First-principles data

DFT (r2SCAN) predicts that FeCo₃ [Pm3̄m] has a bulk modulus B_0 of 202 GPa. a learned potential, quasi-harmonic to first order, on a structure that the potential relaxed and DFT didn't predicts that V₃Co₂BeN [Fd3̄m] has an axial thermal expansivity (1/c)(dc/dT) at 300 K from an ML potential of 8.6 10⁻⁶/K. r2SCAN+rVV10 predicts that In₄S₅ [I4/m] has a mean atomic volume of 22.0 Å^3/atom. DFT (r2SCAN) gives ScHTe [P-6m2] a formation energy per atom of -1.05 eV per atom. DFT (r2SCAN) predicts that K₃Na₃Sc₂In₄O₁₂ [C2/m] has a formation energy per atom of -2.24 eV per atom. hybrid DFT (HSE06) predicts that Li₂Mg₇H₈Te₄ [I4̄] has a calculated energy gap of 3.23 eV. DFT (r2SCAN) predicts that the (11-22) surface of YAlTeO6 [P312] has an ionization potential (IP) of 6.78 eV. DFT (r2SCAN) predicts that ZnGe(BO3)2 [R-3] has a bulk modulus B_0 of 186 GPa.